Simulation summary

InGaO3 (indium gallium oxide) (space group R3c, no. 161) / DFT (r2SCAN) / ε_inf 4.29 / min. optical phonon freq. (Γ point) 139 cm-1 / highest optical phonon frequency for q → 0 including the nonanalytic term 657 cm-1
ZnGa6ON6 (space group P63, no. 173) / DFT (r2SCAN) / net magnetic moment μ 0.0 μB per atom
ScTi2Si6 (space group Cmcm), (110) surface / the study of adsorption in HSE06+D4 (starting from r2SCAN's structures) / HSE06+D4 adsorption energy of chlorine -2.53 eV / OH adsorption energy (HSE06+D4) -1.95 eV / chlorine adsorption energy minus OH adsorption energy from HSE06 with the D4 dispersion correction -0.58 eV
MgWN2 (space group P63/mmc) / DFT (r2SCAN) / direction-averaged CLTE at room temperature (full QHA with r2SCAN) 5.4 ppm/K / fraction of the positive contribution to thermal expansion canceled by modes with negative Grüneisen parameters at room temperature (r2SCAN) 0.00 % / lowest linear thermal expansion coefficient in any direction at room temperature (r2SCAN) 5.0 ppm/K / r2SCAN linear thermal expansion coefficient (LTEC) along the direction of maximum expansion at room temperature 6.0 ppm/K
Ag2PbAl2Sn3S8 (space group P21) / r2SCAN+rVV10 / calculated density 4.79 g cm⁻³ / energy relative to competing phases 40 meV atom⁻¹ / E_coh per atom 3.94 eV atom⁻¹
PbCdTeO6 (space group P-31c) / DFT (r2SCAN) / shear modulus of elasticity 44 GPa / Young's modulus E 118 GPa
NiAsSe(010) slab (space group Pmn21, no. 31), ISPIN = 1 / r2SCAN+rVV10 / E_surf 0.8 J m⁻²
NaAlTe2 (sodium aluminum telluride) (space group I4/mcm, no. 140) / DFT (r2SCAN) / average volume per atom 29 Å^3/atom